{"compound": "cubic AlCu₂Mo", "space_group": "F4̄3m", "method": "DFT (PBEsol)", "elastic constant C11 [GPa]": 177.5, "elastic constant C12 [GPa]": 153.2, "elastic constant C44 [GPa]": 75.91, "νH": 0.392}
{"compound": "rhombohedral CaN₂Sn", "space_group": "R3̄m", "method": "BLYP", "remark": "doubtful: the cell is unstable against strain in DFT", "elastic constant C11 [GPa]": 76.23, "elastic constant C12 [GPa]": 27.34, "elastic constant C13 [GPa]": 32.59, "elastic constant C33 [GPa]": 181.5, "elastic constant C44 [GPa]": 0.05}
{"compound": "trigonal C₂Ta₃Ti", "space_group": "P3m1", "method": "DFT (PBEsol)", "remark": "doubtful: the cell is unstable against strain in DFT", "elastic constant C11 [GPa]": 442.6, "elastic constant C12 [GPa]": 162.7, "elastic constant C13 [GPa]": 110.2, "elastic constant C33 [GPa]": 461.5, "elastic constant C44 [GPa]": -612.9}
{"compound": "CsCl-type CdLa", "system": "at 1 GPa", "method": "PET-OMAD-S (machine-learned potential)", "elastic constant C11 [GPa]": 40.89, "elastic constant C12 [GPa]": 54.30, "elastic constant C44 [GPa]": 26.36}
{"compound": "cubic CaP₆", "space_group": "Pm3̄m", "method": "DFT (PBEsol)", "remark": "doubtful: the cell is unstable against strain in DFT", "elastic constant C11 [GPa]": 42.79, "elastic constant C12 [GPa]": 38.07, "elastic constant C44 [GPa]": -24.78}
{"compound": "rhombohedral As₃Na", "space_group": "R3̄m", "method": "DFT (PBEsol)", "remark": "doubtful: the cell is unstable against strain in DFT", "elastic constant C11 [GPa]": 3.83, "elastic constant C12 [GPa]": 29.45, "elastic constant C13 [GPa]": 11.03, "elastic constant C33 [GPa]": 24.08, "elastic constant C44 [GPa]": 1.50}
{"compound": "Pd2AuSbSn", "space_group": "P3m1", "method": "PET-MAD-S 1.6 (machine-learned potential)", "elastic constant C11 [GPa]": 139.6, "elastic constant C12 [GPa]": 103.7, "elastic constant C13 [GPa]": 77.07, "elastic constant C33 [GPa]": 179.8, "elastic constant C44 [GPa]": -3.58}
{"compound": "rhombohedral C₂GeZr", "space_group": "R3m", "method": "MACE-MPA-0 (machine-learned potential)", "elastic constant C11 [GPa]": 5.74, "elastic constant C12 [GPa]": 239.0, "elastic constant C13 [GPa]": 86.61, "elastic constant C33 [GPa]": 186.5, "elastic constant C44 [GPa]": -279.1}
{"compound": "C₂Sr-I", "method": "DFT (PBEsol)", "elastic constant C11 [GPa]": 89.55, "elastic constant C12 [GPa]": 32.53, "elastic constant C13 [GPa]": 15.19, "elastic constant C33 [GPa]": 196.3, "elastic constant C44 [GPa]": -3.80}
{"compound": "cubic LaN₂", "space_group": "Fm3̄m", "method": "DFT-LDA", "remark": "doubtful: the cell is unstable against strain in DFT", "elastic constant C11 [GPa]": 32.21, "elastic constant C12 [GPa]": 156.5, "elastic constant C44 [GPa]": 32.47}
{"compound": "rhombohedral AlCNZr", "space_group": "R3m", "method": "MACE-MPA-0 (machine-learned potential)", "elastic constant C11 [GPa]": 379.3, "elastic constant C12 [GPa]": 193.1, "elastic constant C13 [GPa]": 85.08, "elastic constant C33 [GPa]": 421.3, "elastic constant C44 [GPa]": 8.37}
{"compound": "TiAgCuW", "space_group": "P4mm", "method": "MACE-MPA-0 (machine-learned potential)", "elastic constant C11 [GPa]": 213.7, "elastic constant C12 [GPa]": 107.0, "elastic constant C13 [GPa]": 124.8, "elastic constant C33 [GPa]": 169.9, "elastic constant C44 [GPa]": 43.65}